DFT results

When an In atom (neighbours O at 2.12, 2.12, 2.15, 2.16 and 2.23 Å; nearest metal Zn at 3.19 Å; 3.91 Å from the defect) at an O vacancy with one H 3.8 Å away (charge 0; as H on metal; the missing O was bonded to 1 In and 2 Zn; the metals nearest to the vacant site are Zn at 1.8 Å, In at 1.9 Å, Zn at 2.1 Å, Zn at 2.5 Å and Zn at 3.2 Å) in InGaZnO<sub>4</sub> (amorphous, low density, 5.24 g/cm³) is calculated with DFT-r2SCAN (remark: not checked against measurements; a learned potential made the glass; this method's Ga and In couplings were 30 to 70% too small in two measured radicals; the isotropic part lacks core polarization; this form is never the stable one in HSE06), the isotropic ¹¹⁵In hyperfine coupling is 74.3 MHz, the principal ¹¹⁵In hyperfine value (smallest in size) is 72.3 MHz, the principal ¹¹⁵In hyperfine value (middle in size) is 72.5 MHz and the principal ¹¹⁵In hyperfine value (largest in size) is 77.9 MHz.